Simulation summary

Within RPBE on r²SCAN geometries, Sb diffusion via vacancies in AlMo$_{3}$ (space group Pm-3n, cubic) (from substitutional Sb on the Mo sublattice plus an Mo vacancy, the most stable pair having Sb on an Al site) (remark: not checked against measurements; an upper bound; activation energies built on it missed their lab check) is found to have an activation energy for migration in three dimensions of 3.47 eV and a highest saddle-point energy for solute jumps, relative to the most stable solute–vacancy pair of 1.81 eV. An ordered monolayer of the thiol C10H5F17S (R-SH → RS* + ½ H2, R = 1H,1H,2H,2H-perfluorodecyl) on Al(111) (clean surface) was studied in BEEF-vdW on rev-vdW-DF2 geometries (remark: not checked against measurements; a thicker slab binds a little more weakly; a small difference, which magnifies errors), where its energy change per molecule added on taking the packing density from 2.42 to 2.90 per nm² (negative if energy is released) equals -0.9 eV and its energy change per molecule added on taking the packing density from 2.90 to 3.63 per nm² (negative if energy is released) equals -2.5 eV. Within transition-state theory on r²SCAN+rVV10, the reaction N-Zr(NMe2)3* + NH3 → N-Zr(NH2)(NMe2)2* + HNMe2 (co-reactant's ligand exchange; following N-H* + Zr(NMe2)4 → N-Zr(NMe2)3* + HNMe2; the grafted Zr is bonded to one NH and one NH2 of the surface) on β-Si3N4(0001) with 6.0 NH2 and 6.0 NH per nm² (1.50 nm² cell) (remark: this method missed its lab check on barriers) is found to have a base-10 logarithm of the rate constant (s⁻¹) at 300 °C, with the adsorbed state as the initial state of 4.6 and a base-10 logarithm of the rate constant (s⁻¹) at 400 °C, with the adsorbed state as the initial state of 5.7. Within r²SCAN, an O atom (bonded to 2 In and 2 Ga at 1.94 to 2.37 Å) in In-Ga-Zn oxide (amorphous, 2:3:1 metal atomic ratio) (sample 8, generated by quenching, no defect introduced) (remark: such values missed their lab check; a learned potential made the glass) is found to have a C_Q (e²qQ/h) of ¹⁷O of 1.76 MHz and a quadrupolar asymmetry parameter η$_{Q}$ of 0.58. Within r²SCAN+rVV10, the reaction N2H4(g) + H* → N2H3* + H2(g) (exchange with a surface group; the molecule's H atom bonds to the surface group's H atom, and the rest of the molecule stays on the surface) at a surface Al atom on H-covered AlN(0001) surface (H on three of every four top atoms, 1.00 nm² cell) (remark: its k-points omit Γ, so the gap may be too wide; other bonds change too) is found to have a position of the slab's highest filled level on the vacuum scale following the reaction and release of any volatile product of -6.98 eV and a vacuum-referenced LUMO level of the slab after the step and desorption of any gaseous product of -2.73 eV. Within r²SCAN with half a core hole, an O atom (neighbours Zn at 2.03 Å (which has 4 O), Zn at 2.03 Å (4 O), In at 2.16 Å (6 O), In at 2.16 Å (5 O)) in amorphous In-Ga-Zn oxide (In:Ga:Zn = 1:3:6) (defect-free, quenched sample 6, 1 eV broadening, energy scale calibrated to ZnO's measured peak) (remark: such values missed their lab check; a learned potential made the glass) is found to have a leading-edge position of the O K-edge XAS at σ$_{abs}$ = 0.25 Mb of 531.75 eV, an O K-edge XAS centroid (528–548 eV) of 538.31 eV, a 1st peak energy in O K-XANES (of 3 peaks) of 533.8 eV, an O K-edge absorption peak energy (2nd of 3 peaks) of 537.5 eV and an energy position of peak 3 of 3 in the O K-edge absorption spectrum of 546.8 eV. Within r²SCAN, an In atom (with a share of the trapped electrons; neighbours O at 2.16, 2.18 and 2.19 Å; nearest metal In at 3.20 Å; 1.82 Å from the defect) at an O vacancy (charge 0; the missing O was bonded to 4 In; nearest metals In at 1.8 Å, In at 2.0 Å, In at 2.4 Å, In at 2.7 Å and In at 3.9 Å) in In-Ga-Zn oxide (amorphous, 10:1:1 metal atomic ratio) (remark: not checked against measurements; a learned potential made the glass; with the core hole its sign may differ) is found to have an initial-state In 1s core-level binding energy shift relative to the In average in the defect-free film of 0.42 eV and an initial-state contribution to the In 1s binding energy shift, referenced to the same atom with no defect present of 0.26 eV. interstitial B near the interface of HfO2/SiO2 on Si(001) (model 2) (0.0 Å into the amorphous SiO2 from interface 3, the second interface of SiO2 with HfO2, bonded to 2 O at charge +3, bonded to 2 Hf + 1 O at charge -1) was studied in r²SCAN (remark: one site in one model; one charge is only metastable; a lower electronic state wasn't relaxed; includes a wider rearrangement of the stack; the defect moves or rebonds away from this site; not converged with the cell's size; its depth differs with its charge; the same calculation in HSE06 missed its lab check), where its (+1/-1) charge transition level above the Si VBM equals 2.19 eV.